r2SCAN+rVV10 gives GaAgSc(11-20) surface [P63/mmc] (8.9 Å film) a workfunction of 4.25 eV.

r2SCAN predicts that a neutral Al-on-Ga antisite in In3Ga2AlAs6 [Pmm2] (24-atom cell) has a calculated largest energy gap near the Fermi level of 0.717 eV and a calculated HOMO-LUMO gap of 0.717 eV.

HSE06 gives BaKSb(110) surface [F-43m] (14.4 Å film) a mean nearest-neighbor separation of 3.494 Å, a slab thickness d between the centres of the outermost atoms of 12.19 Å and a min. internuclear distance of 3.409 Å.

PET-MAD-S 1.6 (machine-learned potential) predicts that CdZn2CuTi3Si2 [Amm2] has an average volume per atom of 15.1 A^3/atom.

rVV10 predicts that P(Te) (site 1 of 4) in Sn5Te7 [P-3m1] (1 in 21) has an average DOS within approximately ±0.4 eV of the Fermi level of 0.579 states/eV per atom.

PBEsol gives Sr2LaFeO6 [Fm-3m] (remark: not the ground state) an average volume per atom of 13.9 A^3/atom.

HSE06 predicts that F(O) (next to 3 Cd and 1 Cu) in Zn2CdCuO4 [P3m1] (6.25% F) has a M_tot per cell of 3.108 Bohr magnetons and a largest atomic spin magnetic moment of 0.709 Bohr magnetons.

HSE12 predicts that PbCa2Br6(10-10) surface [P-31m] (12.6 Å film) has a calculated VBM–CBM gap of 4.95 eV.